{"compound": "ScZr₃N₄", "space_group": "R3̄m", "system": "spin-orbit: if heavy", "method": "phonons alone in r2SCAN, at 300 K", "ρph(300 K) [micro-ohm cm]": 18.67, "electron MFP at room temperature (r²SCAN, incl. SOC correction if any) [nm]": 5.3}
{"compound": "Sr₄Zn₃Ge", "space_group": "C2/m", "system": "spin-orbit: if heavy", "method": "phonons alone in r2SCAN, at 300 K", "ρph(300 K) [micro-ohm cm]": 60.60, "electron MFP at room temperature (r²SCAN, incl. SOC correction if any) [nm]": 5.6}
{"compound": "Ca₂ZnSi", "space_group": "Amm2", "system": "spin-orbit: if heavy", "method": "phonons alone in r2SCAN, at 300 K", "ρph(300 K) [micro-ohm cm]": 34.57, "electron MFP at room temperature (r²SCAN, incl. SOC correction if any) [nm]": 8.9}
{"compound": "rock-salt hafnium monocarbide", "space_group": "Fm3̄m", "system": "spin-orbit: if heavy", "method": "the Boltzmann equation for a metal (on r2SCAN's electron-phonon coupling, with PBEsol's spin-orbit correction)", "ρph(300 K) [micro-ohm cm]": 14.88, "r2SCAN electron-phonon resistivity at room temperature in the lowest-resistivity direction, including any SOC correction [micro-ohm cm]": 14.88, "resistivity along the most resistive direction divided by that along the least resistive (r²SCAN, any spin-orbit correction included)": 1.00, "electron MFP at room temperature (r²SCAN, incl. SOC correction if any) [nm]": 25.3, "Drude relaxation time at room temperature (r2SCAN, with any spin-orbit correction) [fs]": 28.8, "observed": "resistivity = 40 μΩ cm (ceramic)"}
{"compound": "FeCo₄Ni₇", "space_group": "P4/mmm", "method": "phonons alone in PBEsol, with the spins held in order, at 300 K", "ρph(300 K) [micro-ohm cm]": 2.04, "mean free path of conduction electrons at room temperature limited by lattice vibrations alone [nm]": 67.5}
{"compound": "Mn₂Co₄NiSiB₂", "space_group": "P4/mbm", "method": "phonons alone in PBEsol, with the spins held in order, at 300 K", "ρph(300 K) [micro-ohm cm]": 33.41, "mean free path of conduction electrons at room temperature limited by lattice vibrations alone [nm]": 8.5}
{"compound": "Sc4AsS3", "space_group": "R-3m", "system": "spin-orbit: if heavy", "method": "phonons alone in r2SCAN, at 300 K", "ρph(300 K) [micro-ohm cm]": 31.76, "electron MFP at room temperature (r²SCAN, incl. SOC correction if any) [nm]": 4.6}
{"compound": "NbMoGaC", "space_group": "P63mc", "system": "spin-orbit: if heavy", "method": "phonons alone in r2SCAN, at 300 K", "ρph(300 K) [micro-ohm cm]": 36.50, "electron MFP at room temperature (r²SCAN, incl. SOC correction if any) [nm]": 3.7}
{"compound": "ScTi2N3", "space_group": "P-3m1", "system": "spin-orbit: if heavy", "method": "phonons alone in r2SCAN, at 300 K", "ρph(300 K) [micro-ohm cm]": 27.33, "electron MFP at room temperature (r²SCAN, incl. SOC correction if any) [nm]": 4.8}
{"compound": "Ti₃TcRh₂", "space_group": "P3̄m1", "system": "spin-orbit: if heavy", "method": "phonons alone in r2SCAN, at 300 K", "ρph(300 K) [micro-ohm cm]": 25.74, "electron MFP at room temperature (r²SCAN, incl. SOC correction if any) [nm]": 6.6}
{"compound": "Zr₄BN₃", "space_group": "R3̄m", "system": "spin-orbit: if heavy", "method": "phonons alone in r2SCAN, at 300 K", "ρph(300 K) [micro-ohm cm]": 32.77, "electron MFP at room temperature (r²SCAN, incl. SOC correction if any) [nm]": 5.2}
{"compound": "ScRu₂Al", "space_group": "Fm3̄m", "system": "spin-orbit: if heavy", "method": "phonons alone in r2SCAN, at 300 K", "ρph(300 K) [micro-ohm cm]": 20.24, "electron MFP at room temperature (r²SCAN, incl. SOC correction if any) [nm]": 3.6}
{"compound": "MnNi₆Zn", "space_group": "Fm3̄m", "method": "phonons alone in PBEsol, with the spins held in order, at 300 K", "ρph(300 K) [micro-ohm cm]": 8.57, "mean free path of conduction electrons at room temperature limited by lattice vibrations alone [nm]": 12.0}
{"compound": "TiTaN", "space_group": "P4/nmm", "system": "spin-orbit: if heavy", "method": "the Boltzmann equation for a metal (on r2SCAN's electron-phonon coupling, with PBEsol's spin-orbit correction)", "ρph(300 K) [micro-ohm cm]": 38.45, "r2SCAN electron-phonon resistivity at room temperature in the lowest-resistivity direction, including any SOC correction [micro-ohm cm]": 30.93, "resistivity along the most resistive direction divided by that along the least resistive (r²SCAN, any spin-orbit correction included)": 2.42, "electron MFP at room temperature (r²SCAN, incl. SOC correction if any) [nm]": 5.3, "Drude relaxation time at room temperature (r2SCAN, with any spin-orbit correction) [fs]": 11.7, "line resistivity at 8 nm linewidth and 300 K (square cross-section, r2SCAN with any spin-orbit coupling correction) [micro-ohm cm]": 47.9}